Simulation summary

SrZn2AsSb in P3m1 by revPBE → density of states within about 0.4 eV of the Fermi level 0.048 states/eV per atom
RuIr3O8 in Cmmm, Sb substituting for Ir (site 2 of 2), 1 in 6 by DFT (LDA) → density of states within about 0.4 eV of the Fermi level 0.415 states/eV per atom
tetragonal HfC in I4/mmm, phosphorus-on-carbon substitution, (001)-oriented, in-plane biaxial strain of -0.8%, 1 of 16 sites doped by DFT-PBE → density of states within about 0.4 eV of the Fermi level 0.152 states/eV per atom
trigonal TaN in P-3m1, oxygen-on-nitrogen substitution, (0001)-oriented, in-plane biaxial strain of -1.5%, 1 of 18 sites doped by DFT-r2SCAN → density of states within about 0.4 eV of the Fermi level 0.235 states/eV per atom
CaMgGe2Si2 in R3m by DFT-r2SCAN → density of states within about 0.4 eV of the Fermi level 0.170 states/eV per atom
α-SnO in P4/nmm, neutral tin vacancy, 32-atom simulation cell by vdW-DF-C09 → density of states within about 0.4 eV of the Fermi level 0.124 states/eV per atom
NbZrN2 in P-6m2, C substituting for N, 1 in 18 by DFT-PBEsol → density of states within about 0.4 eV of the Fermi level 0.379 states/eV per atom
cubic antiperovskite MgCNi3, sulfur-on-carbon substitution, 1 out of 8 by DFT-r2SCAN → density of states within about 0.4 eV of the Fermi level 0.566 states/eV per atom